DFT results

formula  space group  system  method  result
tetragonal PtSrGe3  I4mm, #107  (100) face, 9.0 Å slab  DFT (r2SCAN)  surface energy 0.8 J/m2
Mg3ZrPt2  Pmc21  neutral Mg-on-Pt antisite (next to 5 Mg and 4 Zr), 24-atom cell  DFT (r2SCAN)  mean outward shift of the defect site's first shell of neighbours 0.143 Å; largest shift of a host atom 0.273 Å
monoclinic CuBSSe  Cc, #9  -  DFT (PBEsol)  transverse speed of sound in a polycrystal 3.417 km/s; elastic Debye temperature 458.6 K
monoclinic Sn3Au3Ca  P21/m, #11  -  PET-MAD-S 1.6 (machine-learned potential)  formation energy -0.3 eV/atom